Simulation summary

According to PBEsol, Pt3Au (Cmmm) has an electronic density of states near the Fermi level (within about 0.4 eV) of 1.153 states/eV per atom. At the r2SCAN level, Cl_B in tetragonal Cr2B (1 out of 8) shows a cell parameter a of 5.145 Å, a unit-cell parameter c of 4.304 Å, a ⟨dNN⟩ (dopant site, 10-fold coordination) of 2.284 Å and an atomic volume change ΔΩ/Ω0 of 2.816 %. At the HSE06 level, Mg2Cu4Si2S2SbTe5 (P1) (middle pair) shows a computed widest gap in the density of states around EF of 1.189 eV and a computed HOMO-LUMO energy gap ΔEHL of 0.000 eV. At the r2SCAN level, Va_N (q = 0) (next to 5 Ti and 1 V) in Ti3VC2N2 (Cm) (cell size N_atoms = 32) shows an electronic density of states near the Fermi level (within about 0.4 eV) of 0.406 states/eV per atom. At the PET-OMat-S (machine-learned potential) level, ZrMnGe2 (P4/nmm) shows a lowest Γ-point phonon frequency excluding acoustic modes (imaginary reported as negative) of 98.90 1/cm. At the LDA level, ScCo (Pm-3m) shows a magnetic moment per atom of 0.0 μB per atom. According to SOGGA, Va_O (q = 0) (next to 4 Ga) in ZnGa5O8 (I-4m2) (cell size N_atoms = 28) has an electronic density of states near the Fermi level (within about 0.4 eV) of 0.057 states/eV per atom. At the MS0 level, Nb substituting for Zn in rock-salt ZnO (Fm-3m) (1 in 16) shows an energy of substitution of 0.8 eV. At the HSE06 level, the (110) surface of Fe5Pt4Ni (Pmmm) (6.5 Å film) shows an electronic density of states near the Fermi level (within about 0.2 eV) of 0.312 states/eV per atom, a spin polarisation in the vicinity of the Fermi level of -19.93 % and a largest local magnetic moment (spin contribution) of 3.638 μ_B. At the r2SCAN level, a neutral Ge-on-Co antisite in Co3Ga3Ge (R-3m) (28-atom cell) shows a mean outward relaxation of the nearest neighbours around the defect of 0.112 Å and a largest atomic shift in the host crystal of 0.208 Å. According to r2SCAN, the (110) surface of Fe4Co3Pd (I41/amd) (4.1 Å thick layer) has a surface energy of 2.2 J m⁻². According to SevenNet-l3i5 (machine-learned potential), TiPt2Zn2 (C2/m) has a GH of 40.85 GPa, a Hill-averaged Young's modulus of 112.9 GPa, a νH of 0.382, an aggregate compressional wave velocity VP of 4.120 km/s, an aggregate shear-wave velocity VS of 1.800 km/s and a Debye temperature from elastic constants of 245.4 K. At the SOGGA level, IrSn2 (Fm-3m) shows an electronic density of states near the Fermi level (within about 0.4 eV) of 0.439 states/eV per atom. According to PET-OMat-S (machine-learned potential), the (110) surface of Ti2Ru5Al3 (P2/m) (8.3 Å thick layer) has a surface energy of 2.6 J m⁻². At the MS-PBEl level, Au13In3 (P-6m2) (remark: doubtful) shows an electronic density of states near the Fermi level (within about 0.4 eV) of 0.292 states/eV per atom. According to PBEsol, Va_As (q = 0) (site 3 of 3) in Ga6AlAs5Sb2 (I-4m2) (cell size N_atoms = 28) (remark: doubtful) has a total spin magnetic moment of the cell of 0.403 μ_B and a largest local magnetic moment (spin contribution) of 0.043 μ_B. According to r2SCAN, ScCu2O4 (C2/c) (remark: doubtful: the cells may differ in a second way, such as a distortion that only some of them made, so their differences needn't come from the stated change) has an electronic density of states near the Fermi level (within about 0.4 eV) of 0.254 states/eV per atom, a spin polarisation in the vicinity of the Fermi level of 89.43 % and a largest local magnetic moment (spin contribution) of 0.348 μ_B. According to r2SCAN, Ti2Nb2Mo2CoCu (P-4m2) has an electronic density of states near the Fermi level (within about 0.4 eV) of 0.705 states/eV per atom, a spin polarisation in the vicinity of the Fermi level of 12.17 % and a largest local magnetic moment (spin contribution) of 1.333 μ_B. According to PBEsol, Nb6Cu7 (R-3m) has an average volume per atom of 14 Å^3/atom. According to PET-MAD-S 1.6 (machine-learned potential), the (001) surface of Nb2VC2 (C2/m) (5.5 Å thick layer) has a surface energy of 2.7 J m⁻². At the MACE-MPA-0 (machine-learned potential) level, a neutral Ag vacancy in AgSn2InTe4 (P2/m) (32-atom cell, from the pure elements) shows a formation energy E_f of 0.3 eV. According to r2SCAN, a (11-20) film of KIrS2 (about 11 Å thick (on the ordered crystal's own axes), with Rb for the outermost K) has a conduction band minimum below the vacuum level of 2.4 eV. According to PBEsol+DMFT, a (10-10)-oriented film of FeGa2Al6 (thickness t ≈ 12 Å (ordered-cell indices), In substitution at the outermost Al sites) has a largest paramagnetic-state d-shell local moment at long times of 0.427 μ_B, a maximum instantaneous local moment of a d shell of 1.668 μ_B and a QP mass enhancement of 1.432. According to optPBE-vdW, Au_Pd in Ba4Pd3 (I-43d) (1 out of 12) (remark: doubtful: it includes the strain energy of another functional's geometry) has an energy of substitution of -0.3 eV.